{"formula": "PbSi4O9", "sg": "C2, no. 5", "xc": "HSE", "average distance from the Si site to its first coordination shell [Å]": 1.684}